Formula, Space group, Case, Functional, Remark, Result
(001) Ag6Al surface, "C2/m, no. 12", 18.8 Å thick film, HSE06, -, calculated E_gap 0.00 eV
FeMoO4, F-43m, -, rMS-RPBEl, -, electronic density of states near the Fermi level (within about 0.4 eV) 0.351 states/eV per atom; spin polarisation in the vicinity of the Fermi level -100 %; largest local spin magnetic moment μ_spin 3.589 μ_B
MgLa2Si2, "P4/mbm, no. 127", "V_{Mg}⁰ defect, pure-element reservoirs, 30-atom supercell", AM05, doubtful: it includes the strain energy of another functional's geometry, energy of formation 2.00 eV
(11-20) LiBa2AgP2 surface, "P-6m2, no. 187", 8.9 Å thick film, HSE06, -, electron affinity 2.07 eV
Al5B2N7, "R3m, no. 160", -, PBEsol, -, polycrystalline shear modulus in the Voigt-Reuss-Hill approximation 107.8 GPa; Hill Young's modulus EH 278.8 GPa; elastic tensor component C11 360.8 GPa; elastic tensor component C12 194.8 GPa
Lu2Cu2In, P4/mbm, -, PET-OMat-S (machine-learned potential), -, ΔHf -0.41 eV/atom
(110) Ta2Mo surface, "I4/mmm, no. 139", 4.5 Å thick film, PBEsol, -, surface formation energy 2.87 J/m²
(110) V5MoMn4 surface, "P4/mmm, no. 123", 8.1 Å thick film, PBEsol, -, calculated E_gap 0.00 eV
(100) CsK2OsO4 surface, "I-4m2, no. 119", 6.4 Å thick film, HSE06, -, calculated E_gap 1.52 eV
(10-10) PtNi3 surface, "R-3m, no. 166", 5.3 Å thick film, r2SCAN, -, magnetic moment per atom 0.76 Bohr magnetons per atom
NiAu2Sn4, "C2/m, no. 12", -, r2SCAN+rVV10, -, atomic volume 21.5 Å^3/atom
Pt2BiSb, "P-6m2, no. 187", "O_{i}⁰ defect, 32 atoms per supercell", PBEsol, -, electronic density of states near the Fermi level (within about 0.4 eV) 0.480 states/eV per atom
V2AlN, P63/mmc, "neutral Al vacancy, 32-atom cell, from the pure elements", r2SCAN+D3(BJ)-ATM, -, energy of formation 2.82 eV
langasite-type Pb3Mn3P2TeO14, -, "V_{Pb}⁰ defect, pure-element reservoirs, 46-atom supercell", PBEsol, not the ground state, energy of formation 1.31 eV
(11-20) ordered Cd0.8Hg0.2Se surface, "R3m, no. 160", 4.3 Å thick film, r2SCAN, -, ionisation energy 5.87 eV
Li2ThTl2S4, "C2/m, no. 12", "Sb_{S} defect (next to 1 Li), 1 in every 16 substituted", HSE06, -, calculated widest band gap in the vicinity of the Fermi level 0.918 eV; calculated E_LUMO − E_HOMO 0.567 eV; net spin magnetisation per cell 1 μ_B; largest local spin magnetic moment μ_spin 0.427 μ_B
Mn2Fe3Pd, C2/m, "(010) surface, 7.0 Å film", r2SCAN, doubtful, work function Φ 4.24 eV
Sc8Se7N, "I4/mmm, no. 139", far configuration, r2SCAN, -, electronic density of states near the Fermi level (within about 0.4 eV) 0.545 states/eV per atom
MgRuFeP2, "I-4m2, no. 119", -, HSE06, -, electronic density of states near the Fermi level (within about 0.4 eV) 0.385 states/eV per atom
FeCo5Al6, Cmmm, "(010) surface, 12.0 Å film", r2SCAN, -, electronic density of states near the Fermi level (within about 0.2 eV) 0.475 states/eV per atom
ordered HfTe0.25Se0.75, "C2, no. 5", -, PET-OMat-S (machine-learned potential), -, ΔHf -0.96 eV/atom
(100) ordered Cs0.5Rb0.5BiS2 surface, "C2, no. 5", 15.7 Å thick film, mBEEF, doubtful: it includes the strain energy of another functional's geometry, surface formation energy 0.23 J/m²
(010) magnesium telluride surface, "Pmmn, no. 59", 21.0 Å thick film, PET-OMat-S (machine-learned potential), -, surface formation energy 0.22 J/m²
copper aluminum telluride, "Pm, no. 6", "sheet, number of layers: 3", LDA, -, ionisation energy 4.65 eV